Simulation summary

At the r2SCAN+rVV10 level, a 6-atom Nb cluster on α-cristobalite SiO2(101) with 4.9 single silanols per nm² (lowest flat-lying form) (remark: the flat form isn't level) shows a shortest Nb-Nb distance within the cluster of 2.19 Å, a shortest distance to a surface O atom of 2.17 Å, a net Bader charge on the cluster of 1.30 e, a net Hirshfeld spin moment on the cluster of 0.2 μB and an adhesion energy against the free cluster frozen in this shape (positive if bound) of 2.92 eV.

At the PBEsol level, Nb_3/θ-TaN(0001) with 1 ML NH occupying the next N sites (most stable isomer lying flat on the surface) (remark: an idealized termination) shows a shortest Nb-Nb distance within the cluster of 2.73 Å, a shortest distance to a surface N atom of 2.06 Å, a net Bader charge on the cluster of 2.70 e, a net Hirshfeld spin moment on the cluster of 0.0 μB and an adhesion energy against the free cluster frozen in this shape (positive if bound) of 8.62 eV.

According to r2SCAN+rVV10, a 4-atom Nb cluster on Si(111), with one CH3 on each top Si atom (lowest flat-lying form) (remark: may include a change of the surface itself) has a shortest Nb-Nb distance within the cluster of 2.31 Å, a shortest distance to a surface H atom of 2.27 Å, a net Bader charge on the cluster of 0.33 e, a net Hirshfeld spin moment on the cluster of 1.9 μB and an adhesion energy against the free cluster frozen in this shape (positive if bound) of 1.04 eV.